DFT results

triclinic ordered GeSe₀.₂₅S₀.₇₅ (No. 2), substitutional Bi impurity at the S site (Bi_S), atomically ordered alloy, substitution at the 2i Wyckoff site, 3 neighbouring Ge atoms, average site–Ge distance 2.43 Å
functional: r²SCAN+rVV10
Bader charge of the Bi atom (defect charge 0): 0.02 e
Bader charge of the Bi atom (defect charge -1): -0.11 e

rhombohedral LaAlO₃, substitutional Bi impurity at the La site (Bi_La)
functional: r2SCAN
Bader charge of the Bi atom (defect charge 0): 1.97 e
Bader charge of the Bi atom (defect charge -1): 1.42 e